DFT results

hexagonal WNb$_{3}$C$_{4}$ (P$\bar{6}$m2) by HSE (remark: doubtful: it includes the strain energy of another functional's geometry) → ΔH$_{f}$ -0.18 eV/atom
tetragonal PbCu$_{2}$O$_{2}$ (I4$_{1}$/amd) by r2SCAN+rVV10 → ΔH$_{f}$ -0.72 eV/atom
rhombohedral ordered Cd$_{0.4}$Mg$_{0.6}$S$_{0.2}$Se$_{0.8}$ (R3m) by r2SCAN+rVV10 (remark: doubtful: it includes the strain energy of another functional's geometry) → ΔH$_{f}$ -1.18 eV/atom
monoclinic ordered CdAs$_{1.25}$P$_{0.75}$ (P2) by GGA-PBEsol → ΔH$_{f}$ -0.04 eV/atom
CrGa2 (P6/mmm) by DFT-LDA → ΔH$_{f}$ 0.19 eV/atom
trigonal VTi$_{2}$SiC$_{4}$ (P3m1) by PET-OMat-S (machine-learned potential) → ΔH$_{f}$ -0.08 eV/atom
rhombohedral Lu$_{3}$Se$_{2}$SF$_{3}$ (R32) by GGA-PBEsol → ΔH$_{f}$ -2.79 eV/atom
KAgAsCl6 (C2) by r²SCAN → ΔH$_{f}$ -0.99 eV/atom
orthorhombic BaMg$_{2}$O$_{3}$ (Immm) by GGA-PBEsol → ΔH$_{f}$ -2.68 eV/atom
WPd3In2 (P4/mmm) by r²SCAN → ΔH$_{f}$ -0.22 eV/atom
trigonal HfMn$_{2}$O$_{6}$ (P$\bar{3}$1m) by HSE (remark: not the ground state) → ΔH$_{f}$ -2.31 eV/atom
cubic ordered RaZr$_{0.5}$Ti$_{0.5}$O$_{3}$ (Fm$\bar{3}$m) by r2SCAN+D3(BJ) → ΔH$_{f}$ -3.46 eV/atom